Ga3I6K2Tl (C2/m, monoclinic) was studied in r²SCAN+rVV10, where its Ga 4s-band center vs. VBM (occupied states) equals -3.44 eV, its per-atom electron population of the occupied Ga(4p) states equals 1.0, its per-atom electron population of the occupied I(5p) states equals 5.3 and its I 5p-band center vs. VBM (occupied states) equals -1.94 eV.

Pt3Zn10 (Cm, monoclinic) was studied in r²SCAN, where its N(EF) with SOC equals 0.24 per eV per atom and its E_coh (SOC) equals 2.71 eV per atom.

Within r²SCAN+U, YCrGeO5 (Pbam) is found to have a per-atom electron population of the occupied Ge(4p) states of 0.9, a Ge 4p-band center vs. VBM (occupied states) of -5.54 eV, a per-atom electron population of the occupied O(2p) states of 5.0 and an O 2p-band center vs. VBM (occupied states) of -3.54 eV.

Within r²SCAN+rVV10, At2BrCs3 (P-3m1, trigonal) is found to have an electron density-of-states effective mass of 0.32 m_e, a conduction band effective density of states Nc at 300 K of 4.6e+18 cm⁻³, an energy offset of the second conduction band from the first of 1.22 eV, an effective hole mass of 3.9 m_e, an effective hole mass for density of states calculations of 5.4 m_e and a Nv at 300 K of 3.1e+20 cm⁻³.